tetragonal Ir1 Pt1 Ti2 [P4/mmm] by r²SCAN → imaginary part of the interband dielectric function at 3 eV 20, imaginary part of the interband dielectric function at 5 eV 12
monoclinic Ni1 Si1 Ta1 [P21/m] by r²SCAN → imaginary part of the interband dielectric function at 0.5 eV 60, imaginary part of the interband dielectric function at 0.75 eV 38, imaginary part of the interband dielectric function at 1 eV 28, imaginary part of the interband dielectric function at 1.25 eV 26, imaginary part of the interband dielectric function at 1.5 eV 25, imaginary part of the interband dielectric function at 2 eV 21